Calculated properties

| crystal | system | theory | remark | result |
|---|---|---|---|---|
| pristine TiN(100) | F atom (bonded to Ti of the surface) of the adsorbed product of the step MoF6 → MoF5* + F*, surface coverage 0.86 nm⁻² | r2SCAN+rVV10 | the program warned about the relaxation's electronic state; may be in another magnetic state; the product may have lower forms | distance from adsorbate F to the bonded surface Ti atom 1.78 angstrom; vertical distance above the highest heavy atom of the adsorbate-free surface 2.0 angstrom |
| NH2- and NH-covered beta-phase Si3N4(0001) (6.0 and 6.0 per nm², respectively) | F atom (bonded to Ti; accepting an H bond from N; one of 2 alike) of intact adsorbed TiF4, surface coverage 0.67 nm⁻² | r2SCAN+rVV10 | - | d_F-Ti 1.79 angstrom; H···A contact length of the accepted hydrogen bond (D = N) 2.17 angstrom; vertical distance above the highest heavy atom of the adsorbate-free surface 2.2 angstrom |